{"formula": "bare TiN(100) versus amorphous SiO2 with 4.1 OH per nm²", "case": "initial uptake of MoCl5 after the inhibitor butylphosphonic acid (100 Pa; a full layer wherever it stays), under 10 Pa of precursor", "xc": "transition-state theory on r²SCAN+rVV10 (no better than guessing on published processes)", "remark": "this method missed its lab check on sticking probabilities; first steps on ideal surfaces, not a film's selectivity; one patch of a glass that a learned potential made; the slab has a lower form; this approach missed its lab check on selectivity; uptake on SiO2 is rough; uptake on TiN(100) is rough", "log10 of the uptake rate on TiN(100) over that on SiO2 at 250 °C": -43.5, "log10 of the uptake rate on TiN(100) over that on SiO2 at 400 °C": -34.2, "log10 of the uptake rate on TiN(100) over that on SiO2 at 550 °C": -28.3}